First-principles data

Crystal  Symmetry  Case  Method  Remark  Result
cubic Co (cobalt)  Fm-3m, #225  (1 1 1) surface, 12.2 Å film  DFT-LDA  -  density of electronic states g(E) within roughly 0.2 eV on either side of the Fermi level 1.020 states/eV per atom; spin polarization near the Fermi level -67.98 %; max. atomic spin moment m_s 1.717 Bohr magnetons
tetragonal Ta₃Ga₂  P4/mbm, #127  Pb(Ga), 1 in 12  PET-OMat-S (machine-learned potential)  -  energy of substitution 2.94 eV
Sr2MgWO6  I4/m  (100) surface, 11.3 Å film  DFT (PBE)  -  mean nearest-neighbour (NN) spacing 2.018 Å; distance between the top and bottom atomic planes of the slab 11.14 Å; separation of the closest pair of atoms 1.803 Å
trigonal Mn₂SSe  P3m1, #156  (11-20) surface, 4.0 Å film  PET-OMat-S (machine-learned potential)  not the ground state  surface energy σ 0.35 J/m^2
orthorhombic TiRuO₄  Cmmm, #65  (1 0 0) surface, 9.7 Å film  PBEsol+U  doubtful: it includes the strain energy of another functional's geometry  surface energy σ 1.24 J/m^2
orthorhombic SnGeSi₂O₈  Imm2, #44  -  DFT (PBE)  -  effective mass of electrons 0.29 mₑ
ZrAl3-type MgPd₃  -  Va(Pd)⁰ (site 2 of 3), 32-atom cell  DFT (PBE)  doubtful  density of electronic states g(E) within roughly 0.4 eV on either side of the Fermi level 0.707 states/eV per atom
trigonal AgCuAl  P3m1, #156  Va(Cu)⁰, 27-atom cell  optB88-vdW  doubtful: the k-mesh, or the interpolation on it, may be too coarse  density of electronic states g(E) within roughly 0.4 eV on either side of the Fermi level 0.314 states/eV per atom